First-principles data

crystal & case & functional & perpendicular distance to the sheet mid-plane [Å] & lateral distance from the defect center [Å] & net atomic charge of Xe from Bader analysis [e] & smallest separation between the guest xenon and any hydrogen atom of the host sheet [Å] & smallest separation between the guest xenon and any carbon atom of the host sheet [Å] & largest sheet-atom displacement [Å] \\
\hline
one Xe atom on free-standing graphene with a ten-atom hole (two fused rings) whose 8 rim atoms each carry one H & in its physisorption well & r2SCAN+rVV10 & 2.55 & 0.06 & 0.01 & 3.39 & 4.04 & 0.17 \\